Simulation summary

A surface Si atom (bonded to 3 Si, and to Si of the adsorbate; 1.1 Å below the adsorbate-free surface's top heavy atom) beside reacted SiCl4 (split into Cl3Si (on Si) and Cl (on Si)) on clean Si(111) 2×2, adatom/rest-atom reconstructed (coverage = 0.65/nm2) was studied in r2SCAN on r2SCAN+rVV10 geometries (remark: the real surface's full reconstruction is left out; other products may be lower), where its Bader charge of Si (ground state) equals 0.29 e and its Bader charge of Si (with the core hole, counting its charge) equals -1.53 e. An N atom (bonded to 2 H and N, and to Ge of the surface) of intact adsorbed N2H4 on unpassivated germanium (100) in the p(2×2) tilted-dimer structure (coverage = 0.78/nm2) was studied in r2SCAN ΔSCF on r2SCAN+rVV10 geometries, where its core-level N 1s binding energy (from the vacuum level of the adsorbate-free surface, calibrated to one measured line) equals 406.48 eV. interstitial H near the interface of amorphous HfO2 on monolayer WSe2 (0.4 Å into the monolayer WSe2 from interface 2, bonded to 1 O at charge +1, bonded to 1 Hf at charge -1, Fermi level at the VBM of monolayer WSe2, against H2 molecules) was studied in HISS (remark: one site in one model; not checked against measurements), where its formation energy (charge 0) equals 2.01 eV and its formation energy (charge -1) equals 2.83 eV. Within HSE06 hybrid DFT, a manganese atom occupying a tin lattice site in rutile SnO₂ (No. 136) (net spin moment: 3 μB for charge 0, 4 μB for charge -1) is found to have a transition level above valence band (0/-1) of 2.37 eV and a transition level below conduction band (0/-1) of 0.50 eV. Within r2SCAN ΔSCF on r2SCAN+rVV10 geometries, a surface O atom (bonded to Hf, and to Mo of the adsorbate; 0.7 Å above the adsorbate-free surface's top heavy atom) beside reacted MoF6 (split into F5Mo (on O) and F (on Hf)) on aminated monoclinic HfO2(001), with 3.8 bridging NH2 and 3.8 bridging OH per nm² (coverage 0.95 per nm²) (remark: its lab check passed, but had no case like this; the surface is metastable, as it has a lower form; other products may be lower) is found to have an initial-state part of the O 1s shift (relative to the substrate's own line) of 1.19 eV. An ordered monolayer of the phosphonic acid C11H23O3P (R-PO(OH)2 → RPO3H* + ½ H2, R = undec-10-enyl) on clean RuAl(110) surface (grafting density 3.99 molecules/nm², 1 per simulation cell) was studied in optB88-vdW on rev-vdW-DF2 geometries (remark: not checked against measurements; r2SCAN+rVV10's magnetism here may be an artefact; noisy by about 0.05 eV), where its work function of the uncoated surface equals 4.91 eV. the reaction Rh(cyclo[C(CHCH3)CHCHCHCH])* → Rh* + cyclo[C(CHCH3)CHCHCHCH]* on Rh(100) was studied in harmonic transition-state theory on r2SCAN+rVV10//rev-vdW-DF2 (remark: the same calculation in rev-vdW-DF2 missed its lab check on barriers; an adsorbate's ring lies on the surface, and has nearly left its metal; DFT didn't follow the whole path), where its log10 of the forward rate constant in s⁻¹ (200 °C) equals 6.2, its log10 of the forward rate constant in s⁻¹ (300 °C) equals 7.3 and its log10 of the forward rate constant in s⁻¹ (400 °C) equals 8.1. Within HSE06-D3(BJ)//r2SCAN+rVV10, the reaction Si2H6(g) → SiH3* + SiH3* (dissociative adsorption; SiH3 goes to the Sb atom and SiH3 to the Al atom) at two bonded surface atoms (bare Al and bare Sb) on bare AlSb(110) surface (A = 1.61 nm² per surface cell) (remark: r2SCAN+rVV10 missed its lab check on barriers) is found to have an activation barrier (from the adsorbed state) of 1.44 eV, a transition-state energy (relative to the separated reactants) of 0.52 eV, a reverse barrier of 1.69 eV and an overall barrier (largest rise from any state to a later one) of 1.44 eV. A palladium atom occupying a titanium lattice site in Ti₃SiC₂ (No. 194) (most favorable crystallographically distinct site) was studied in r2SCAN meta-GGA, where its Bader charge of Pd equals -0.21 e, its magnetic moment of Pd equals 0 μB, its relaxation volume equals -0.1 Å³, its shortest Pd-C distance equals 2.28 Å and its shortest Pd-Si distance equals 2.53 Å. Within LAK ΔSCF on r2SCAN geometries, an O atom (neighbours In at 2.08 Å (which has 4 O), In at 2.10 Å (5 O), In at 2.17 Å (6 O); 2.49 Å from the defect) at interstitial H (charge -1; as H on metal; nearest metals In at 1.8 Å, In at 1.9 Å, In at 2.1 Å, Zn at 3.1 Å and In at 3.4 Å) in amorphous In-Zn oxide (In:Zn = 5:1) (remark: not checked against measurements; a learned potential made the glass; the structure isn't a minimum in HSE06; usually not the lowest form at this charge; without the cell's charged background, about 0.2 eV higher per unit of positive charge) is found to have a core-level O 1s binding-energy shift (relative to its element's mean in the defect-free film) of -0.62 eV. An O atom (bonded to 2 Ga and 1 Zn; 3.59 Å from the defect) at interstitial H (charge -1; as a hydroxyl; nearest metals Ga at 2.3 Å, Zn at 2.6 Å, Ga at 2.6 Å, In at 2.8 Å and Zn at 2.9 Å) in amorphous InGaZnO_x (In/Ga/Zn molar ratio 1/4/1) was studied in r2SCAN meta-GGA (remark: such values missed their lab check; a learned potential made the glass; metals trap two of the electrons, and in HSE06 such forms are almost never as stable as charge +1; includes a lasting rearrangement of the glass), where its quadrupole coupling C_Q of ¹⁷O equals 4.65 MHz and its field-gradient asymmetry η equals 0.30. Within HSE06 on r2SCAN+rVV10 geometries, wurtzite Al0.75Sc0.25N with Si on 6.25% of the cation sites and compensating vacancies on 2.08% of the cation sites ((0001) film at -1% biaxial strain, one quasi-random Al32Sc12Si3N48 cell, lowest unconstrained path found for polarization reversal in 48 formula units) is found to have a computed band gap (at the transition state) of 4.09 eV. Within DFT-LDA, vacancy-compensated La-doped Pca2₁ ZrO₂, La on 6.25% of cation sites and vacancies on 1.56% of O sites (epitaxially strained to the (001) plane of the polar phase at 0% biaxial strain, in its own lowest-energy orientation, single Zr₃₀La₂O₆₃ SQS) (remark: not checked against measurements) is found to have a shortest edge of the pseudocubic cell of 5.041 Å, a middle edge of the pseudocubic cell of 5.077 Å and a longest edge of the pseudocubic cell of 5.239 Å. The band of the antisymmetric N-H stretch of weakly hydrogen-bonded NH2 bonded to Si (one mode per cell) at the reacting site after the step N-H* + Ru(EtCp)(dmpd) → N-Ru(EtCp)* + Hdmpd (dmpd = 2,4-dimethylpentadienyl) on β-Si₃N₄(0001) with NH₂ and NH coverages of 6.0 and 6.0 nm⁻² (in-plane cell area of 1.5 nm²) was studied in r2SCAN+rVV10 (remark: such values missed their lab check in r2SCAN+rVV10; the product may have lower forms), where its harmonic wavenumber equals 3590 cm-1 and its harmonic wavenumber with D in place of H equals 2644 cm-1. Within DD-r2SCAN, a carbon atom occupying a boron lattice site in hexagonal BN (net spin moment: 1 μB for charge 0, 0 μB for charge -1) is found to have a mass-weighted displacement ΔQ between the charge states (0/-1) of 1.66 amu^½ Å and a largest displacement of an atom between the charge states (0/-1) of 0.33 Å. Within harmonic transition-state theory on RPBE//rev-vdW-DF2, the reaction Ti(CH3)2Cp2* → Ti(cyclo[CCHCHCHCH])(CH3)2(Cp)* + H* on Si/Ti-terminated C54-TiSi2(131) (axes a < b < c) (remark: an adsorbate's ring lies on the surface, and has nearly left its metal) is found to have a log10 of the backward rate constant in s⁻¹ (300 °C, per site at unit coverages) of 10.4.